Computed values

Calculations on CsMn2SbBr2 [P-1] with r2SCAN+rVV10 yield a formation energy of -1.0 eV/atom.
With DFT (r2SCAN), we obtain for Co2PtSn [I-4m2] a formation energy of 0.0 eV/atom.
Calculations on TiGeRuO$_6$ [C222$_1$] with DFT (r2SCAN) yield a formation energy of -1.9 eV/atom.
With DFT (r2SCAN), we obtain for YMoAlC [P21/m] a formation energy of -0.4 eV/atom.
Calculations on Zr$_4$O [Cmce] with DFT (r2SCAN) yield a formation energy of -1.2 eV/atom.
With r2SCAN+rVV10, we obtain for GaCrGeS5 [P3m1] a formation energy of -0.6 eV/atom.
Calculations on In2Te3 [Cc] with r2SCAN+rVV10 yield a formation energy of -0.4 eV/atom. Experimentally, In2Te3 (β, F-43m) has a formation enthalpy of -199 kJ/mol.
Calculations on WMn3 [Cmcm] (no spin) with DFT (r2SCAN) yield a formation energy of 0.5 eV/atom.